Simulation summary

SnMg4SiO8 (P3m1, trigonal), +1.5% axial strain in the [0001] direction / MACE-MPA-0 (machine-learned potential) / volume 11.8 Å3/atom
CuIn (Pm-3m) / GGA-PBEsol / density of states within about 0.2 eV of the Fermi energy 0.403 states/eV per atom / average vF 10.52 10⁵ m/s / ΔE (vs. Imma phase) 33.28 meV per atom
In2ScLuN4 (Cm, monoclinic) / r²SCAN / average Lu-site bond length (6 nearest neighbors) 2.345 Å
Al6GaN7 (R3m, rhombohedral) / GGA-PBEsol / orientationally averaged effective hole mass (harmonic average) 0.725 m_0
Ga2SeS (P-3m1, trigonal) / revPBE+D3(BJ) / Hill shear modulus 22.51 GPa / E_Hill 56.28 GPa / elastic constant C11 94.00 GPa / elastic constant C12 24.28 GPa / elastic constant C13 13.35 GPa
MnPtPd2Ni4 (Pmmm) / GGA-PBE / electronic density of states at the Fermi level N(EF) 1.455 states/eV per atom / near-EF spin polarization -60.32 % / largest single-site spin moment (m_max) 3.555 Bohr magnetons
Mg3CdZn2O6 (P3m1), at 5 GPa / GGA-PBEsol (remark: doubtful) / orientationally averaged effective hole mass (harmonic average) 1.146 m_0
rocksalt ZnO / DFT-LDA / electron band mass 0.21 m_0; vs observed: ZnO (P63mc): electron mass 0.28 m_e (density-of-states)
hcp Li (P63/mmc), +1.2% biaxial strain in the (11-20) plane / SevenNet-l3i5 (machine-learned potential) / frequency of the lowest Γ-point optical mode (negative values denote imaginary frequencies) 80.61 cm^-1
GaLiS2 (P3m1, trigonal) / GGA-PBEsol / orientationally averaged effective hole mass (harmonic average) 0.852 m_0 / Hill shear modulus 17.69 GPa / E_Hill 46.66 GPa / elastic constant C11 83.77 GPa / elastic constant C12 39.67 GPa / elastic constant C13 21.85 GPa
RuPtNi2Ge4 (Pm), +1.5% biaxial strain in the (010) plane, other dimensions held / DFT-LDA / mean distance to the closest neighbouring atom 2.390 Å / shortest bond length from Pt to its first coordination sphere 2.450 Å / first-shell Pt bond distance (max.) 2.954 Å
Ga3InN3Sb (P3m1, trigonal) / rev-vdW-DF2 / volume 16.0 Å3/atom
Cr2NiS2O10 (P-1, triclinic) / r²SCAN / largest single-site spin moment (m_max) 1.590 Bohr magnetons
LiNaS2 (P6_3/mmc, hexagonal) / SCAN (remark: doubtful: it includes the strain energy of another functional's geometry) / formation energy from the elements -1.08 eV per atom
Bi2Se3, 2D form, strained +3% along both in-plane axes / GGA-PBE / frequency of the lowest Γ-point optical mode (negative values denote imaginary frequencies) 35.54 cm^-1
Hf2WSiO8 (P3m1, trigonal), at 2 GPa / GGA-PBEsol / computed Eg 0.00 eV